Simulation summary

According to LDA, hexagonal boron monoselenide (No. 194) has a B_0 of 109 GPa.
At the MACE-MPA-0 (machine-learned potential) level, rhombohedral Ag3NO3Se (No. 161) shows a B_0 of 38 GPa.